First-principles data

[Boltzmann equation in r²SCAN] chalcopyrite ZnSiP2: ratio of coherence conductivity κ_c to total lattice thermal conductivity κ_L at room temperature (BTE with the r2SCAN functional) = 0.58 %, anisotropy factor κ_lat(max)/κ_lat(min) at room temperature from the BTE with the r2SCAN meta-GGA = 1.01, lattice contribution to the thermal conductivity along the least conducting axis at room temperature, calculated by solving the BTE with the r²SCAN functional = 27.62 W m-1 K-1, mean fractional phonon linewidth at room temperature from r²SCAN Boltzmann transport calculations = 0.62 %, Tr(κ_L)/3 at room temperature from DFT (r2SCAN) and the Boltzmann transport equation = 27.70 W m-1 K-1
[Boltzmann equation in r²SCAN] Cs3Cu3P2 (space group No. 166): ratio of coherence conductivity κ_c to total lattice thermal conductivity κ_L at room temperature (BTE with the r2SCAN functional) = 30.53 %, r2SCAN anisotropy ratio (max/min) of the lattice thermal conductivity κ_L at room temperature = 1.21, lowest directional κ_L at room temperature (r2SCAN) = 0.57 W m-1 K-1, mean fractional phonon linewidth ⟨Γ/ω⟩ at room temperature from r²SCAN = 7.8 %, Tr(κ_L)/3 at room temperature from DFT (r2SCAN) and the Boltzmann transport equation = 0.65 W m-1 K-1
[Boltzmann equation in r²SCAN] α-SrAl2O4: ratio of coherence conductivity κ_c to total lattice thermal conductivity κ_L at room temperature (BTE with the r2SCAN functional) = 20.46 %, anisotropy factor κ_lat(max)/κ_lat(min) at room temperature from the BTE with the r2SCAN meta-GGA = 1.15, lattice contribution to the thermal conductivity along the least conducting axis at room temperature, calculated by solving the BTE with the r²SCAN functional = 2.51 W m-1 K-1, mean fractional phonon linewidth ⟨Γ/ω⟩ at room temperature from r²SCAN = 2.3 %, Tr(κ_L)/3 at room temperature from DFT (r2SCAN) and the Boltzmann transport equation = 2.73 W m-1 K-1
[Boltzmann equation in r²SCAN+rVV10] Y3GaS6 (space group No. 36): ratio of coherence conductivity κ_c to total lattice thermal conductivity κ_L at room temperature (BTE with the r2SCAN functional) = 6.12 %, anisotropy factor κ_lat(max)/κ_lat(min) at room temperature from the BTE with the r2SCAN meta-GGA = 1.39, lattice contribution to the thermal conductivity along the least conducting axis at room temperature, calculated by solving the BTE with the r²SCAN functional = 3.24 W m-1 K-1, mean fractional phonon linewidth at room temperature from r²SCAN Boltzmann transport calculations = 1.39 %, Tr(κ_L)/3 at room temperature from DFT (r2SCAN) and the Boltzmann transport equation = 4.07 W m-1 K-1
[Boltzmann equation in r²SCAN+rVV10] Ca2AsCl (space group No. 166): ratio of coherence conductivity κ_c to total lattice thermal conductivity κ_L at room temperature (BTE with the r2SCAN functional) = 8.66 %, lattice thermal conductivity anisotropy κ_max/κ_min at room temperature (dispersion-corrected r2SCAN) = 1.43, lattice thermal conductivity along the least conductive direction at room temperature (dispersion-corrected r2SCAN) = 1.23 W m-1 K-1, mean fractional phonon linewidth ⟨Γ/ω⟩ at room temperature from vdW-corrected r²SCAN = 5.1 %, Tr(κ_L)/3 at room temperature from DFT (r2SCAN) and the Boltzmann transport equation = 1.59 W m-1 K-1
[Boltzmann equation in r²SCAN] Cs10Mo6N15 (space group No. 167): ratio of coherence conductivity κ_c to total lattice thermal conductivity κ_L at room temperature (BTE with the r2SCAN functional) = 42.18 %, mean fractional phonon linewidth ⟨Γ/ω⟩ at room temperature from r²SCAN = 4.2 %
[Boltzmann equation in r²SCAN] SnTaO3 (space group No. 5): ratio of coherence conductivity κ_c to total lattice thermal conductivity κ_L at room temperature (BTE with the r2SCAN functional) = 7.00 %, mean fractional phonon linewidth at room temperature from r²SCAN Boltzmann transport calculations = 2.90 %
[Boltzmann equation in r²SCAN] In2(CN2)3 (space group R-3c): ratio of coherence conductivity κ_c to total lattice thermal conductivity κ_L at room temperature (BTE with the r2SCAN functional) = 9.41 %, anisotropy factor κ_lat(max)/κ_lat(min) at room temperature from the BTE with the r2SCAN meta-GGA = 1.90, lowest directional κ_L at room temperature (r2SCAN) = 3.48 W m-1 K-1, mean fractional phonon linewidth at room temperature from r²SCAN Boltzmann transport calculations = 2.60 %, Tr(κ_L)/3 at room temperature from DFT (r2SCAN) and the Boltzmann transport equation = 4.53 W m-1 K-1
[Boltzmann equation in r²SCAN] Ba4In6O13 (space group Iba2): ratio of coherence conductivity κ_c to total lattice thermal conductivity κ_L at room temperature (BTE with the r2SCAN functional) = 38.22 %, mean fractional phonon linewidth at room temperature from r²SCAN Boltzmann transport calculations = 4.25 %, mean phonon thermal conductivity at room temperature calculated with the r2SCAN functional = 1.62 W m-1 K-1
[Boltzmann equation in r²SCAN+rVV10] Ga4SnSe7 (space group Pc): ratio of coherence conductivity κ_c to total lattice thermal conductivity κ_L at room temperature (BTE with the r2SCAN functional) = 20.19 %, anisotropy factor κ_lat(max)/κ_lat(min) at room temperature from the BTE with the r2SCAN meta-GGA = 1.51, lattice contribution to the thermal conductivity along the least conducting axis at room temperature, calculated by solving the BTE with the r²SCAN functional = 0.58 W m-1 K-1, mean fractional phonon linewidth at room temperature from r²SCAN Boltzmann transport calculations = 3.36 %, Tr(κ_L)/3 at room temperature from DFT (r2SCAN) and the Boltzmann transport equation = 0.71 W m-1 K-1
[Boltzmann equation in r²SCAN] Li3MnO3 (space group No. 136): ratio of coherence conductivity κ_c to total lattice thermal conductivity κ_L at room temperature (BTE with the r2SCAN functional) = 18.17 %, mean fractional phonon linewidth ⟨Γ/ω⟩ at room temperature from r²SCAN = 6.0 %
[Boltzmann equation in r²SCAN] Cu2InAlSeS3 (space group No. 1): ratio of coherence conductivity κ_c to total lattice thermal conductivity κ_L at room temperature (BTE with the r2SCAN functional) = 1.81 %, anisotropy factor κ_lat(max)/κ_lat(min) at room temperature from the BTE with the r2SCAN meta-GGA = 1.11, lattice contribution to the thermal conductivity along the least conducting axis at room temperature, calculated by solving the BTE with the r²SCAN functional = 5.38 W m-1 K-1, mean fractional phonon linewidth at room temperature from r²SCAN Boltzmann transport calculations = 3.44 %, Tr(κ_L)/3 at room temperature from DFT (r2SCAN) and the Boltzmann transport equation = 5.64 W m-1 K-1